Simulation summary

formula & symmetry & case & method & remark & result & observed \\
\hline
ordered In₀.₈Ga₀.₂P & I4̄ & uniaxial strain ∥ [100]: -1.5% & optB86b-vdW & - & computed lowest direct bandgap 0.664 eV & unstrained In0.8Ga0.2P (alloy, F-43m): band gap = 1.54 eV (single crystal, 300 K, direct, absorption) \\
FeBe₃ & P4/mmm & +1.6% [110] uniaxial strain, lateral dimensions fixed & DFT (r2SCAN) & not the ground state & DOS near EF (about ±0.4 eV) 0.342 states/eV per atom; highest Gamma-point phonon wavenumber of the calculated cell 605.8 1/cm; largest local spin magnetic moment μ_spin 1.733 μ_B; E(ε) − E(0) 2.001 meV/atom; stress along the uniaxial loading direction (positive for tension) 4.640 GPa & - \\